Computed values

Calculations on trigonal HfSSe (P3m1, No. 156) with LDA (VWN) yield a calculated band gap of 0.25 eV.
Calculations on SrPd4In (F-43m) with rSCAN yield a calculated band gap of 0.00 eV.